Calculated properties

Formula  Symmetry  System  Theory  Remark  Result
CrMnIrSi  -  (110) film, about 8 Å thick  DFT-PBEsol  doubtful  E<sub>vac</sub> − E<sub>F</sub> 4.83 eV
BaPRu  P4/nmm, No. 129  (101) slab, thickness t = 3.7 Å  DFT-r2SCAN  -  electronic density of states near the Fermi level (within about 0.2 eV) 1.022 states/eV per atom
ordered Mg<sub>0.5</sub>Hg<sub>0.5</sub>SiAs<sub>2</sub>  I-4, No. 82  tellurium on the arsenic site (TeAs), 1/20 substitution  DFT-PBEsol  -  ΔE<sub>sub</sub> 0.88 eV
MgPdY  Pnma, No. 62  (001) slab, thickness t = 12.8 Å  DFT-r2SCAN  -  electronic density of states near the Fermi level (within about 0.2 eV) 0.745 states/eV per atom